DFT results

Crystal; Space group; Theory; Convex hull distance ΔE_hull [meV/atom]; E_coh [eV atom⁻¹]; Density ρ [g/cm^3]; ΔHf (incl. SOC) [eV atom⁻¹]
LiBa4Pa3S12; Im-3m; r²SCAN+rVV10; 55; 5.45; 4.90; -2.059